crystal & symmetry & functional & remark & result & experiment \\
\hline
CrO2H & R-3m & r²SCAN & - & maximum atomic magnetic moment μ_max 2.41 μ_B; magnetic polarization J 0.00 T; energy gain of the FM state over the most stable alternative spin configuration -19 meV per magnetic atom & - \\
trigonal K2Fe4O7 & No. 162 & r2SCAN+U & - & maximum atomic magnetic moment μ_max 3.98 μ_B; magnetic polarization J 0.00 T; energy gain of the FM state over the most stable alternative spin configuration -269 meV per magnetic atom & - \\
LiFeH2 & R-3m & r²SCAN & - & maximum atomic magnetic moment μ_max 2.24 μ_B; magnetic polarization J 0.00 T; magnitude of the spin polarization at the Fermi level 0.0 %; energy gain of the FM state over the most stable alternative spin configuration -162.7 meV per magnetic atom & - \\
V2SiP & Pmn21 & r²SCAN & - & maximum atomic magnetic moment μ_max 0.33 μ_B; magnetic polarization J 0.01 T; magnitude of the spin polarization at the Fermi level 2 %; energy gain of the FM state over the most stable alternative spin configuration -1 meV per magnetic atom & - \\
rutile nickel fluoride & No. 136 & r²SCAN & - & maximum atomic magnetic moment μ_max 1.71 μ_B; magnetic polarization J 0.00 T; energy gain of the FM state over the most stable alternative spin configuration -31.3 meV per magnetic atom & ordered moment = 2 μB (tetragonal, for Ni, 23 K) \\
monoclinic CuMnFeTe3 & No. 9 & r²SCAN & - & maximum atomic magnetic moment μ_max 4.29 μ_B; magnetic polarization J 0.00 T; energy gain of the FM state over the most stable alternative spin configuration -163 meV per magnetic atom & - \\
rhombohedral NiRh3Be3 & No. 148 & r²SCAN & - & maximum atomic magnetic moment μ_max 0.83 μ_B; magnetic polarization J 0.13 T; magnitude of the spin polarization at the Fermi level 1 %; energy gain of the FM state over the most stable alternative spin configuration 7 meV per magnetic atom & - \\
monoclinic Mn3Fe2B2 & No. 15 & r²SCAN & - & maximum atomic magnetic moment μ_max 3.06 μ_B; magnetic polarization J 2.11 T; magnitude of the spin polarization at the Fermi level 23 %; energy gain of the FM state over the most stable alternative spin configuration 9 meV per magnetic atom & - \\
orthorhombic Pr6Ni4O13 & No. 38 & r2SCAN+U & 4f moments left out & maximum atomic magnetic moment μ_max 1.60 μ_B; magnetic polarization J 0.00 T; energy gain of the FM state over the most stable alternative spin configuration -111.4 meV per magnetic atom & - \\
orthorhombic MgFeVO4 & No. 74 & r2SCAN+U & - & maximum atomic magnetic moment μ_max 3.76 μ_B; magnetic polarization J 0.48 T; energy gain of the FM state over the most stable alternative spin configuration -137.9 meV per magnetic atom & - \\
monoclinic Na2Ag5F8 & No. 12 & r²SCAN & - & maximum atomic magnetic moment μ_max 0.44 μ_B; magnetic polarization J 0.00 T; energy gain of the FM state over the most stable alternative spin configuration -12.1 meV per magnetic atom & - \\
tetragonal Ta2FeCo3Al2 & No. 115 & r²SCAN & the magnetic order is undecided & maximum atomic magnetic moment μ_max 1.09 μ_B; magnetic polarization J 0.34 T; magnitude of the spin polarization at the Fermi level 100 %; energy gain of the FM state over the most stable alternative spin configuration 4 meV per magnetic atom & - \\